Calculated properties

At the r2SCAN+U level, Cr2 F12 Li3 Na3 in Ia$\bar{3}$d (remark: the magnetic order is undecided) shows a magnetic moment of 0.30 μB/atom.
At the r2SCAN level, Mg2 O8 P2 Sr1 in P$\bar{3}$ shows a magnetic moment of 0.00 μB/atom.
According to PBE, Al2 Co1 Cu3 Ti2 in Pn$\bar{3}$m has a magnetic moment of 0.00 μB/atom.
At the r2SCAN level, Au1 Cs2 N3 in P4/mmm shows a magnetic moment of 0.00 μB/atom.
At the r2SCAN level, Cl1 Li4 P3 Sc2 in P$\bar{3}$m1 shows a magnetic moment of 0.00 μB/atom.
At the r2SCAN+D3 level, KCu2VS4 in Ama2 shows a magnetic moment of 0.00 μB/atom.
At the r2SCAN+rVV10 level, α-PdCl2 in Pnnm shows a magnetic moment of 0.00 μB/atom.
According to r2SCAN+rVV10, Bi1 Cs1 Mn1 in P4/nmm has a magnetic moment of 0.00 μB/atom.
According to r2SCAN+rVV10, ZnBe2MoN4 in Pmn21 has a magnetic moment of 0.00 μB/atom.
At the r2SCAN+rVV10 level, Cl5 Cs1 Tl4 in P4/mmm shows a magnetic moment of 0.00 μB/atom.
According to r2SCAN, Be2 F8 K1 Li1 Na2 in P$\bar{3}$ has a magnetic moment of 0.00 μB/atom.
According to HSE06, KYS2 in R3m has a magnetic moment of 0.00 μB/atom.
At the r2SCAN+U level, Cs7V2F11 in P-6 shows a magnetic moment of 0.00 μB/atom.
At the r2SCAN level, Cu1 K3 O3 in P6$_3$/m (remark: the magnetic order is undecided) shows a magnetic moment of 0.29 μB/atom.
At the r2SCAN+U level, Fe5 Li3 O8 in C2/m shows a magnetic moment of 0.94 μB/atom.
According to r2SCAN+U, Mn1 O5 V2 in Cmcm has a magnetic moment of 0.00 μB/atom.
According to PBE, Ge1 Ni1 Se1 in Pca2$_1$ has a magnetic moment of 0.00 μB/atom.
At the r2SCAN level, H2SiO2 in R-3m shows a magnetic moment of 0.00 μB/atom.
According to r2SCAN, Al2 Co5 Mn3 in I4/m has a magnetic moment of 1.20 μB/atom.
According to r2SCAN+rVV10, Ag1 F6 K1 Pd1 in I$\bar{4}$ has a magnetic moment of 0.00 μB/atom.
At the r2SCAN level, Gd1 La1 Pt1 Te3 in Cmcm shows a magnetic moment of 0.00 μB/atom.
According to r2SCAN+rVV10, Co5S4Br2 in Pm has a magnetic moment of 0.25 μB/atom.
At the r2SCAN level, Mo3 Nb2 O14 in Cm shows a magnetic moment of 0.00 μB/atom.
At the r2SCAN level, K1 La1 Pt2 S6 in C2/m shows a magnetic moment of 0.00 μB/atom.